Simulation summary

According to DFT-HSE06, a defect pair of an interstitial hydrogen atom and a strontium vacancy in tetragonal SrTiO$_{3}$ (I4/mcm) (charge 0, spin 1/2, about C1 symmetry, nucleus: Sr with 12 O at 2.56 to 2.93 Å, 2.93 Å from the atom with the most spin) (remark: this charge is never the stable one; some of the distortion may be the host's own; the isotropic part lacks core polarization) has a ⁸⁷Sr Fermi contact constant a of 3.85 MHz and an axial hyperfine constant b(⁸⁷Sr) (with A∥ = a + 2b) of -0.19 MHz.
According to scalar-relativistic r2SCAN, an isolated pair of neutral Li and Ar atoms (lowest electronic state found, spin-unrestricted) has a ⟨S²⟩ at 3.25 Å of 0.75.
At the DFT-HSE06 level, monoclinic HfO$_{2}$ of space group P21/c doped with Gd (6.25% of cation sites) and Ti (3.12% of cation sites), compensated by vacancies on 1.56% of O sites (σ = 0, single SQS configuration, Hf$_{29}$Gd$_{2}$TiO$_{63}$) (remark: not checked against measurements) shows a smallest of the three pseudocubic lattice parameters of 5.157 Å, an intermediate pseudocubic lattice constant of 5.189 Å and a pseudocubic long-axis length of 5.311 Å.
According to DFT-HSE06, tetragonal (P42/nmc) ZrO$_{2}$ co-doped with 6.25 at.% Sc and 3.12 at.% Mo (cation basis) (σ = 0, single SQS configuration, Zr$_{29}$Sc$_{2}$MoO$_{64}$) (remark: not checked against measurements) has a tr(ε$_{∞}$)/3 of 4.74.
According to r2SCAN+rVV10 on rev-vdW-DF2 geometries, an ordered monolayer of the phosphonic acid C8H19O3P (R-PO(OH)2 → RPO3H* + H*, R = octyl, H* on a surface anion) on pristine m-HfO$_{2}$(001) (remark: this kind of calculation missed its lab check; at one density or more, protons moved, so the layer isn't quite the equation's product; at one density or more, includes a rearrangement of the surface) has a more stable of the coverages 2.53 and 3.79 by energy per molecule of 2.53 molecules/nm².
At the r2SCAN-D4 on a saddle from the learned potential OrbMol-v2 level, the gas-phase ligand exchange Rh(C2H4)2(acac) + Al(CH3)3 → Rh(C2H4)2(CH3) + Al(acac)(CH3)2 (acac: acetylacetonate) (remark: not checked against measurements; DFT didn't confirm this saddle; a far lower saddle may exist) shows a TS electronic energy relative to the isolated reactants (singlet surface, step 1 of 2) of -66.5 kJ mol⁻¹.
At the DFT-r2SCAN level, a defect pair of a carbon vacancy and a nitrogen dopant on a carbon site in 3C-SiC (F-43m) (most stable configuration on the diffusion path) (remark: a rival form or path lies close; not checked against measurements) shows a minimum principal component of the elastic dipole tensor, charge state +1, Fermi level at the valence band maximum (positive for expansion) of -15.0 eV, a second-largest principal value of the elastic dipole tensor P$_{ij}$ at q = +1 with the Fermi level at the valence band edge (positive sign for expansion) of -12.9 eV and a largest principal value of the elastic dipole tensor in charge state +1 with the Fermi level at the VBM (positive for lattice expansion) of 8.2 eV.
According to DFT-r2SCAN, polar Pca2₁ HfO$_{2}$ containing Ca on 3.12% of cation sites together with compensating O-site vacancies on 1.56% of O sites ((111) thin film under -2% biaxial strain, one quasirandom Hf$_{31}$CaO$_{63}$ supercell) (remark: not checked against measurements) has an average low-frequency dielectric constant at constant strain of 20.6, a clamped out-of-plane dielectric constant of the film (static) of 22.5, a tr(ε$_{∞}$)/3 of 4.66, a static relative permittivity ε$_{r}$ along the long axis a at constant strain of 18.3, an ε$_{22}$^S (static) of 21.6 and an ε$_{c}$ at fixed strain (static, polar axis) of 21.9.
At the r2SCAN-D4//ωB97X-D3(BJ) level, gaseous YCp (name: (cyclopentadienyl)yttrium) (remark: a ground state's spin is unsure) shows an E(triplet) − E(singlet) of -0.21 eV.
According to DFT-r2SCAN, a recoiling C atom in C (Fd-3m) (bonded to 4 C, 184-atom cell at 0 K, kicked along [-1 -0.32 -0.49], 54° from pointing at a bonded neighbour, on a line that passes 0.4 Å from the C atom 2.9 Å ahead, one trajectory after a recoil of 42.8 eV) (remark: not checked against measurements) has a trajectory maximum of E$_{pot}$ − E$_{pot}$(perfect crystal) of 35.43 eV.
At the HSE06 on r2SCAN geometries level, an O atom (bonded to 2 In, 1 Ga and 1 Zn; 3.92 Å from the defect) at interstitial H (charge +1; as a hydroxyl; nearest metals Zn at 2.5 Å, In at 2.6 Å, In at 2.6 Å, In at 2.7 Å and Ga at 2.9 Å) in InGaZnO$_{4}$ in a low-density amorphous state at 5.53 g/cm³ (remark: such values missed their lab check; a learned potential made the glass) shows a ¹⁷O quadrupolar coupling constant C_Q of -3.43 MHz.
At the harmonic transition-state theory on RPBE//rev-vdW-DF2 level, the reaction MoOCl4* + H* → MoOCl3* + HCl* on Mo/N-terminated β-Mo2N(001) (remark: probably too high; only an estimate, as no saddle converged) shows a log10 of the forward reaction rate per site in s⁻¹ at unit coverages and 200 °C of 1.4, a log10 of the forward reaction rate per site in s⁻¹ at unit coverages and 300 °C of 3.7, a log10 of the forward reaction rate per site in s⁻¹ at unit coverages and 400 °C of 5.4 and a log10 of the site-normalized backward rate constant in s⁻¹ at unit coverages, 300 °C of 11.8.
At the r2SCAN+rVV10 level, gadolinium-doped wurtzite Ga$_{0.75}$Sc$_{0.25}$N (8.33% of cation sites) (stress-free, single Ga$_{32}$Sc$_{12}$Gd$_{4}$N$_{48}$ special quasirandom structure, collective polarization reversal through the hexagonal-BN-like intermediate) (remark: 4f levels left out) shows a volume per cation site (TS) of 24.22 Å^3, a c/a at the transition state of 1.331 and a theoretical bandgap energy (at the transition state) of 1.77 eV.
According to DFT-PBEsol, polar orthorhombic (Pca21) Hf0.5Zr0.5O2 with Sc on 6.25% of the cation sites and compensating vacancies on 1.56% of the O sites (stress-free, one quasi-random Hf15Zr15Sc2O63 cell, uniform polarization reversal with the polar and spacer layers swapping roles) (remark: not checked against measurements; another path to the same state is lower) has a ferroelectric switching barrier of 103.4 meV per formula unit.
According to binary-encounter-Bethe (BEB) theory on Hartree-Fock orbitals with an ωB97M-V threshold, gaseous Ga(OMe)3 (name: trimethoxogallium) (remark: not checked against measurements) has an electron collisional ionisation rate coefficient in a Maxwellian plasma with kT_e = 2 eV of 2.3e-16 m³/s, an electron collisional ionisation rate coefficient in a Maxwellian plasma with kT_e = 3 eV of 2.1e-15 m³/s, an electron collisional ionisation rate coefficient in a Maxwellian plasma with kT_e = 5 eV of 1.5e-14 m³/s and an electron collisional ionisation rate coefficient in a Maxwellian plasma with kT_e = 10 eV of 9e-14 m³/s.
According to PBEsol ΔSCF on r2SCAN+rVV10 geometries, a C atom (bonded to O and 3 C; one of 2 alike) of gaseous bis(1-dimethylamino-2-methyl-2-propoxo)nickel (Ni(dmamp)2) (isolated molecule) (remark: its lab check passed, but lacked some of these elements) has a C 1s XPS binding energy on the vacuum scale with single-line experimental calibration of 291.15 eV and a C 1s core-level shift with respect to C bound to 4 H atoms in gaseous CH$_{4}$ of 0.31 eV.
According to DFT-r2SCAN, an O atom (bonded to 1 In, 1 Ga and 1 Zn; to 2 In, 1 Ga and 1 Zn without the defect; 3.30 Å from the defect) at interstitial H (charge -1; as a hydroxyl; nearest metals In at 2.6 Å, In at 2.7 Å, In at 2.8 Å, In at 2.8 Å and Zn at 3.1 Å) in amorphous In-Ga-Zn oxide (In:Ga:Zn = 4:2:3) (remark: such values missed their lab check; a learned potential made the glass; it may ionize in a larger cell; metals trap two of the electrons, and in HSE06 such forms are almost never as stable as charge +1; includes a lasting rearrangement of the glass) has a ¹⁷O quadrupolar coupling constant C_Q of 4.70 MHz and an electric field gradient asymmetry parameter of 0.23.
At the DFT-r2SCAN level, a defect pair of an oxygen vacancy and a fluorine dopant on an oxygen site in α-quartz SiO$_{2}$ (P3$_{2}$21) (charge 0, C1 symmetry, atom: the defect's F, with 1 Si as neighbours) shows a maximum eigenvalue of the atom's 3×3 on-site Hessian block (all other atoms frozen) of 34.6 eV/Å², an intermediate principal value of the onsite force-constant tensor Φ$_{ii}$ (all other atoms clamped) of 3.87 eV/Å² and a smallest eigenvalue of the on-site force-constant matrix with all other atoms held fixed of 3.34 eV/Å².
At the RPBE//rev-vdW-DF2 level, atomic Cl adsorbed on Ni/Si-terminated NiSi(111) precovered with 1.9 (Cp) per nm² (lateral cell area: 1.54 nm²) (remark: the same calculation in rev-vdW-DF2 missed its lab check on clean surfaces; the clean surface's cell may differ in width) shows a change in adsorption energy relative to the clean surface (positive = weaker binding) of -0.09 eV.
At the rev-vdW-DF2 level, an ordered monolayer of the thiol C4H10S (R-SH → RS* + ½ H2, R = butyl) on bare TiN(100) (4.48 molecules per nm², 2 per cell) shows a number of gauche defects in the chains of 0 per cell, a mean molecule–substrate bond count of 2 per molecule and a mean S_ads–Ti_surf bond length of 2.62 Å.
At the HSE06-D3(BJ)//r2SCAN+rVV10 with a ωB97M-V cluster correction level, the reaction Ge2H6(g) → GeH3* + GeH3* (dissociative adsorption) at two bonded surface atoms (bare Si and bare Si) on otherwise H-covered Si(110) (1.25 nm² cell) (remark: not checked against measurements) shows an E$_{ads}$ before reaction (negative = bound) of -0.59 eV.
At the a mean-field microkinetic model on RPBE//rev-vdW-DF2 (worse than guessing on published processes) level, thermal ALD of NiSi2 on Si-terminated NiSi2(111) from NiCp2, then SiH4 (doses: 10 Pa for 2 s then 100 Pa for 10 s, with 5 s purges) (remark: this model missed its lab check; growth from the precursor alone may be false; the model has no sink for the precursor's carbon, so any that stays limits growth; no growth of NiSi2; that may be false, as this functional puts deposition too far uphill) shows a net growth per cycle (GPC) of Ni at 100 °C of 0.00 atoms/nm², a net growth per cycle (GPC) of Si at 100 °C of 0.00 atoms/nm², a net growth per cycle (GPC) of Ni at 200 °C of 0.00 atoms/nm², a net growth per cycle (GPC) of Si at 200 °C of 0.00 atoms/nm², a net growth per cycle (GPC) of Ni at 300 °C of 0.00 atoms/nm² and a net growth per cycle (GPC) of Si at 300 °C of 0.00 atoms/nm².
According to RPBE//rev-vdW-DF2, CH$_{3}$CHOH adsorbed on Mo(110) already carrying 1.8 CH$_{2}$CHCHCH$_{2}$ adsorbates per square nanometre (lateral cell area: 1.12 nm²) (remark: the same calculation in rev-vdW-DF2 missed its lab check on clean surfaces) has a formation energy E$_{f}$ with respect to gaseous CH$_{4}$, H$_{2}$O and H$_{2}$ of 2.43 eV and a change in adsorption energy relative to the clean surface (positive = weaker binding) of 0.29 eV.
According to binary-encounter-Bethe (BEB) theory on Hartree-Fock orbitals with an ωB97M-V threshold, gaseous Pd(OH)2 (name: dihydroxopalladium) (remark: not checked against measurements; its ionization threshold is unsure; Hartree-Fock's electronic state may differ from DFT's) has a total electron impact ionisation cross-section at 70 eV of 7.92 Å², a total electron impact ionisation cross-section at 100 eV of 8.15 Å², a total electron impact ionisation cross-section at 200 eV of 7.10 Å², a total electron impact ionisation cross-section at 500 eV of 4.51 Å² and a total electron impact ionisation cross-section at 1000 eV of 2.83 Å².
According to r2SCAN ΔSCF, a bismuth dopant on an indium site in c-In$_{2}$O$_{3}$ (charge 0, on the In site with 6 O at 2.13 to 2.23 Å, atom: Bi with 6 O at 2.25 to 2.36 Å, part of the defect) (remark: such values missed their lab check, which had only other elements; the frozen core may make Bi's shifts too large; less sure, as charge may have moved towards the hole) has a Bi 4f core-level binding energy shift relative to substitutional Bi on the In site in charge state +2 of -1.73 eV and a final-state relaxation contribution to the Bi 4f BE shift (reference: Bi on the In sublattice at charge +2) of 0.06 eV.
At the DD-RSH-CAM level, a sodium dopant on a gallium site in α-Ga$_{2}$O$_{3}$ (R-3c) shows a minimum Na–O interatomic distance in charge state -2 of 2.11 Å and a Na dopant offset from the lattice site at q = -2 of 0.11 Å.
According to r2SCAN-D4//ωB97X-D3(BJ), the gas-phase dissociation Ti(C5Me5) → Ti + C5Me5 (remark: not checked against measurements; a ground state's spin is unsure) has a dissociation energy at 0 K of 3.83 eV.
According to r2SCAN with HSE06 band edges, a bismuth dopant on a silicon site in alpha-Si$_{3}$N$_{4}$ (P31c) (6c Wyckoff site, 4 N neighbors, mean distance 1.74 Å) (remark: spin-orbit coupling matters here, and is left out; an unsure finite-size correction; the host's gap may be too narrow; this method missed its lab check) has a (−1/−3) thermodynamic transition level above the valence band edge of 5.53 eV and a (−1/−3) thermodynamic transition level below the conduction band edge of 0.60 eV.
According to scalar-relativistic ωB97M-V, a free pair of neutral mercury and lead atoms (lowest state identified, spin-unrestricted SCF) (remark: unlike r2SCAN's) has a N$_{α}$ − N$_{β}$ at R = 0.6 Å of 4.
According to PBE0-D3(BJ), the gas-phase reaction SiCl3(OSiH3) → SiCl3 + OSiH3 (remark: not checked against measurements) has a BDE at 298 K of 532.0 kJ mol⁻¹ and a molar reaction entropy Δ_rS_m at 298 K and 1 bar of 167 J/(mol K).
At the optB88-vdW//rev-vdW-DF2 level, the reaction 6 Al(CH3CH(CH2)CH3)3(g) + Ti(N(CH3)2)2Cl2(g) → TiAl2(s) + 2 Al(CH3CH(CH2)CH3)2(N(CH3)2)(g) + 2 Al(CH3CH(CH2)CH3)2Cl(g) + 5 CH3CH(CH3)CH3(g) + 5 CH3C(CH2)CH3(g) (remark: this method missed its lab check, putting depositions too far uphill) shows a reaction energy from total electronic energies of -0.22 eV, a ΔG$_{rxn}$ (200 °C, each gas at 1 bar) of -5.42 eV, a ΔG$_{rxn}$ (300 °C, each gas at 1 bar) of -6.45 eV and a ΔG$_{rxn}$ (400 °C, each gas at 1 bar) of -7.45 eV.
At the DFT-r2SCAN level, an O atom (bonded to 2 Ga and 1 Zn; 2.73 Å from the defect) at an O vacancy holding two H (charge 0; as two H on metals; the missing O was bonded to 2 Ga and 1 Zn; nearest metals Ga at 1.7 Å, Zn at 2.0 Å, Ga at 2.0 Å, Ga at 3.1 Å and In at 3.4 Å) in In-Ga-Zn oxide (amorphous, 1:3:2 metal atomic ratio) (remark: such values missed their lab check; a learned potential made the glass) shows a ¹⁷O quadrupolar coupling constant C_Q of 4.68 MHz and an electric field gradient asymmetry parameter of 0.67.